Compound & Space group & Case & Functional & Remark & Eigenvalue of A(²⁹Si) closest to zero [MHz] & Median-magnitude eigenvalue of A(²⁹Si) [MHz] & Largest-magnitude principal value of the ²⁹Si hyperfine tensor [MHz] \\
\hline
4H-carborundum & P6$_{3}$mc & (O$_{\mathrm{i}}$–Cl$_{\mathrm{C}}$) defect complex, 4H polytype, charge 0, spin 1/2, on the quasi-cubic site of C, about Cs symmetry, nucleus: Si with 4 C at 1.87 to 1.89 Å, 4.83 Å from the atom with the most spin, mean of 2 alike & HSE & the isotropic part lacks core polarization & -25.9 & -26.1 & -30.4 \\